First-principles data

Within DFT-r2SCAN, a tungsten-for-hafnium substitution neighboring a silicon-for-hafnium substitution in monoclinic hafnium dioxide (charge +2, atom: W with 7 O at 1.87 to 2.22 Å, part of the defect) is found to have a ground-state Bader charge of W of 3.06 e.
Within r2SCAN on r2SCAN+rVV10 geometries, a surface W atom (bonded to 10 W, and to F of the adsorbate; 0.1 Å above the adsorbate-free surface's top heavy atom; one of 7 alike) beside the adsorbed product of the step WF5* → WF4* + F* (earlier: WF6 dissociates at its bond to F) on bare W(110) (coverage 0.88 per nm²) (remark: the product may have lower forms) is found to have a Bader charge on W in the ground state of 0.28 e, a q_Bader(W) with the core hole (hole charge included) of -0.30 e and a range (max − min) of W 4f7/2 shifts over like atoms in the initial-state approximation of 0.17 eV.
Within DFT-r2SCAN, an extra W atom in amorphous GeSe (charge 0, mean over cells) (remark: a learned potential made the glass) is found to have a Bader net charge q_B of W at the initial site of the migration path of 0.92 e, a net spin moment at the initial site of the migration path of 1 μ_B, a d_min(W–X), X = any atom, migration initial state of 2.48 angstrom and an initial-state strain energy of the glass matrix for migration of 2.85 eV.